{"compound": "NiAs-type BaO", "space_group": "P63/mmc", "system": "(11-20) surface, 7.5 Å film", "method": "r²SCAN+rVV10", "E_vac − E_VBM [eV]": 1.88, "observed": "BaO (Fm-3m): ionisation energy 5 eV (photoemission threshold)"}
{"compound": "cubic CoMn2V", "space_group": "Fm-3m", "system": "(110) surface plane, 8.0 Å slab", "method": "DFT (r2SCAN)", "remark": "doubtful", "DOS within ~0.2 eV of E_F [states/eV per atom]": 0.436, "spin polarization ratio near the Fermi energy [%]": -18.01, "maximum spin magnetic moment on a single atom [Bohr magnetons]": 3.490}